Computed values

Task: estimate the transition-state theory on optB88-vdW//r²SCAN+rVV10 result for (ethylcyclopentadienyl)(pyrrolyl)ruthenium adsorbed on a full inhibitor layer of acetic acid (bound by AcOH + NH2* → C2H3O2* + NH3; 4.3 per nm²) on amorphous Si3N4 with 4.3 NH2 and 4.3 NH per nm² (1.16 nm² cell, gas at 10 Pa) (remark: not checked against measurements; one patch of a glass that a learned potential made; the slab has a lower form; with estimated vibrations).
Answer: log10 of the equilibrium fractional coverage by the intact molecule, ignoring reactions (250 °C) -4.8

Q: What does transition-state theory on rev-vdW-DF2//r²SCAN+rVV10 give for 3-hexyne adsorbed on wurtzite CoO(0001) with 5.7 bridging OH per nm² (a model of cobalt's native oxide) (1.40 nm² cell, gas at 10 Pa) (remark: not checked against measurements; this method nearly closes the oxide's gap)?
A: The log10 of the equilibrium fractional coverage by the intact molecule, ignoring reactions (250 °C) is -8.1.

Task: estimate the transition-state theory on HSE06-D3(BJ)//r²SCAN+rVV10 result for bis(ethylcyclopentadienyl)ruthenium adsorbed on a full inhibitor layer of acetic acid (bound by AcOH + OH* → C2H3O2* + H2O; 0.7 per nm²) on methylated amorphous SiO2 (a model of SiOCH), with 2.8 Si-CH3 and 1.4 OH per nm² (1.45 nm² cell, gas at 10 Pa) (remark: not checked against measurements; one patch of a glass that a learned potential made; the slab may have a lower form; with estimated vibrations).
Answer: log10 of the equilibrium fractional coverage by the intact molecule, ignoring reactions (250 °C) -7.5

Task: estimate the transition-state theory on rev-vdW-DF2//r²SCAN+rVV10 result for dichlorobis(cyclopentadienyl)hafnium adsorbed on a full inhibitor layer of acetylacetone (enol) (bound by Hacac + OH* → C5H7O2* + H2O; 3.3 per nm²), less one molecule per cell, on amorphous HfO2 surface bearing 6.7 OH groups per nm² (1.19 nm² surface unit cell, gas-phase pressure of 10 Pa) (remark: not checked against measurements; one patch of a glass that a learned potential made; with estimated vibrations).
Answer: log10 of the equilibrium fractional coverage by the intact molecule, ignoring reactions (250 °C) -9.0

Q: What does transition-state theory on r²SCAN+rVV10 give for 1-octanethiol adsorbed on amorphous Al2O3 surface bearing 7.2 OH groups per nm² (2.22 nm² surface unit cell, gas-phase pressure of 10 Pa) (remark: not checked against measurements; one patch of a glass that a learned potential made; the slab has a lower form)?
A: The log10 of the equilibrium fractional coverage by the intact molecule, ignoring reactions (250 °C) is -3.6.

Q: What does transition-state theory on rev-vdW-DF2//r²SCAN+rVV10 give for MoO2Cl2 adsorbed on a full inhibitor layer of ethanol (bound by EtOH + OH* → C2H5O* + H2O; 4.1 per nm²), less one molecule per cell, on amorphous TiO2 surface bearing 4.1 OH groups per nm² (1.46 nm² surface unit cell, gas-phase pressure of 10 Pa) (remark: not checked against measurements; one patch of a glass that a learned potential made; with estimated vibrations)?
A: The log10 of the equilibrium fractional coverage by the intact molecule, ignoring reactions (400 °C) is -4.9.

Task: estimate the transition-state theory on rev-vdW-DF2//r²SCAN+rVV10 result for bis(ethylcyclopentadienyl)ruthenium adsorbed on a full inhibitor layer of butanal (bound by butanal → C4H7O* + ½ H2; 5.6 per nm²) on bare (100) face of TiN (1.78 nm² surface unit cell, gas-phase pressure of 10 Pa) (remark: not checked against measurements; with estimated vibrations).
Answer: log10 of the equilibrium fractional coverage by the intact molecule, ignoring reactions (250 °C) -8.7

Q: What does transition-state theory on optB88-vdW//r²SCAN+rVV10 give for RuO4 adsorbed on a full inhibitor layer of ethanethiol (bound by EtSH → C2H5S* + ½ H2; 6.3 per nm²), less one molecule per cell, on bare Ru(0001) (1.57 nm² cell, gas at 10 Pa) (remark: not checked against measurements; its electronic state is in doubt; the inhibitors move aside, over an unknown barrier; with estimated vibrations)?
A: The log10 of the equilibrium fractional coverage by the intact molecule, ignoring reactions (250 °C) is 0.0.